Cu3Al in Pmmn, (100) surface, 6.4 Å film / PBE / mean distance to the nearest neighbour 2.593 Å / distance between the film's outermost nuclei 4.389 Å / shortest distance between two atoms 2.575 Å
GeSi2O6 in C2, #5, Ge-site Al (Al_Ge), site fraction 1/4 / PBE / lattice constant a 8.900 Å / lattice constant b 5.020 Å / lattice constant c 5.589 Å / mean distance from the doped site to its 4 nearest neighbours 1.752 Å / change in volume per atom 1.751 %